formula	system	theory	remark	⁶⁷Zn C_Q [MHz]
amorphous InGaZnO4	Zn atom (bonded to 4 O; 3.38 Å from the defect) at an O vacancy (charge +2; the missing O was bonded to 2 Ga and 1 Zn; nearest metals Ga at 2.1 Å, Zn at 2.2 Å, Ga at 2.6 Å, Zn at 3.0 Å and In at 3.2 Å)	HSE06 on r2SCAN geometries	such values missed their lab check; a learned potential made the glass	30.3